lanthanum rhodium telluride LaRhTe in F-43m by PET-OMAD-S (machine-learned potential) -> E_form -1.1 eV atom⁻¹
magnesium mercury sulfide Mg3HgS4 in Cmmm by PBEsol+D3 -> E_form -1.2 eV atom⁻¹
Sc2Cu3Ga in R-3m by OFR2 (remark: doubtful: it includes the strain energy of another functional's geometry) -> E_form -0.4 eV atom⁻¹
CaAgGeSi2 in I4mm by MS2 -> E_form 0.0 eV atom⁻¹
barium lanthanum oxide Ba3LaO4 in C2/m by vdW-DF2 -> E_form -3.0 eV atom⁻¹
Fr6H2BrCl3 in Cm by r²SCAN -> E_form -1.5 eV atom⁻¹
intermetallic SrCdZn in P4/nmm by r²SCAN -> E_form -0.2 eV atom⁻¹
Ba3B2Ti3O12 in P-62m by WC (remark: doubtful: it includes the strain energy of another functional's geometry) -> E_form -3.0 eV atom⁻¹
intermetallic Ni4CuAl3 in P4/mmm by HSE (remark: doubtful: it includes the strain energy of another functional's geometry) -> E_form -0.5 eV atom⁻¹
SrCaAg2Au2Si4 in C222 by r²SCAN -> E_form -0.4 eV atom⁻¹
Ga4SiO8 in C2/m by N12 (remark: doubtful: it includes the strain energy of another functional's geometry) -> E_form -2.1 eV atom⁻¹
Y3NiGa3Si2 in P-62m by optB88-vdW -> E_form -0.7 eV atom⁻¹
intermetallic TiCu3Al4 in P4/mmm by GGA-PBEsol -> E_form -0.2 eV atom⁻¹
YNbGe in P4/nmm by HSE (remark: doubtful: it includes the strain energy of another functional's geometry) -> E_form -0.8 eV atom⁻¹
Pb3Cl3I2Br in R3 by rVV10 -> E_form -1.2 eV atom⁻¹
intermetallic MgScIrPb in F-43m by GGA-PBEsol -> E_form -0.3 eV atom⁻¹